## Al1 Ir1 (Pm-3m), S bound to the Ir vacancy
r²SCAN results
remark: not checked against measurements; the real crystal is probably full of vacancies, unlike this ideal one; the small cell strains the interstitial, raising its energy
log10 of the vacancies per host atom needed to trap half of the S (100 °C): -50.6
log10 of the vacancies per host atom needed to trap half of the S (400 °C): -28.3
log10 of the vacancies per host atom needed to trap half of the S (800 °C): -18.0

## copper dialuminide (I4/mcm), S bound to the Al vacancy
PBEsol on rescaled r2SCAN geometries results
remark: not checked against measurements
log10 of the vacancies per host atom needed to trap half of the S (100 °C): -21.4
log10 of the vacancies per host atom needed to trap half of the S (400 °C): -12.4
log10 of the vacancies per host atom needed to trap half of the S (800 °C): -8.2

## cobalt aluminide (Pm-3m), S bound to the Al vacancy
PBEsol on rescaled r2SCAN geometries results
remark: not checked against measurements; run without spin, though r2SCAN would give the crystal moments; the small cell strains the interstitial, raising its energy
log10 of the vacancies per host atom needed to trap half of the S (100 °C): -80.2
log10 of the vacancies per host atom needed to trap half of the S (400 °C): -44.5
log10 of the vacancies per host atom needed to trap half of the S (800 °C): -28.0

## titanium disilicide (Fddd), S bound to the Si vacancy
PBEsol on rescaled r2SCAN geometries results
remark: not checked against measurements
log10 of the vacancies per host atom needed to trap half of the S (100 °C): -73.9
log10 of the vacancies per host atom needed to trap half of the S (400 °C): -41.0
log10 of the vacancies per host atom needed to trap half of the S (800 °C): -25.8

## copper (Fm-3m), one sulfur atom captured by a single vacancy
r2SCAN+rVV10 on rescaled r2SCAN geometries results
remark: not checked against measurements
log10 of the vacancies per host atom needed to trap half of the S (100 °C): -47.6
log10 of the vacancies per host atom needed to trap half of the S (400 °C): -26.9
log10 of the vacancies per host atom needed to trap half of the S (800 °C): -17.3

## metallic rhodium (Fm-3m), one sulfur atom captured by a single vacancy
r2SCAN+rVV10 on rescaled r2SCAN geometries results
remark: not checked against measurements
log10 of the vacancies per host atom needed to trap half of the S (100 °C): -42.5
log10 of the vacancies per host atom needed to trap half of the S (400 °C): -24.4
log10 of the vacancies per host atom needed to trap half of the S (800 °C): -16.1

## NiAl (Pm-3m), S trapped at a vacancy of Al
RPBE on rescaled r2SCAN geometries results
remark: not checked against measurements; the lone vacancy reconstructs, with one Ni atom moved from its own site to a site of Al
log10 of the vacancies per host atom needed to trap half of the S (100 °C): -45.6
log10 of the vacancies per host atom needed to trap half of the S (400 °C): -25.3
log10 of the vacancies per host atom needed to trap half of the S (800 °C): -16.0